Simulation summary

DFT (r2SCAN) predicts that orthorhombic SrAu10Bi (#47) has a Sr-4d N(E_F) per eV per Sr atom of 0.28, an Au-5d N(E_F) per eV per Au atom of 0.081, a Bi-6s N(E_F) per eV per Bi atom of 0.009 and a Bi-6p N(E_F) per eV per Bi atom of 1.25.